First-principles data

Ga at the Cu(111)/TaN(0001) coincidence interface with N-terminated WC-type TaN, substituting on the most open Cu site, one solute atom per 0.66 nm², matched at 4:3 surface cells, rotated by 30°, TaN strained by -0.6% and -0.6%; r2SCAN (remark: not checked against measurements; an idealized interface, with no sites tried inside the TaN); segregation energy from a substitutional site in bulk Cu (negative if bound) 0.05 eV
Ta at the Σ9 (114)[1-10] symmetric tilt grain boundary in fcc Cu, substituting for Cu 1.0 Å from the boundary plane, one solute atom per 1.08 nm²; r2SCAN (remark: this method missed its lab check); segregation energy from a substitutional site in bulk Cu (negative if bound) -0.10 eV
S impurity at the coincidence interface of (111)-oriented Cu and (110)-oriented W, substituting for Cu 3.1 Å from the interface plane, one solute atom per 1.11 nm², matched at 10:8 surface cells, rotated by 5.3°, W strained by -0.3% and -2.3%; r2SCAN (remark: not checked against measurements; an idealized interface, with no sites tried inside the W); segregation energy from a substitutional site in bulk Cu (negative if bound) -0.16 eV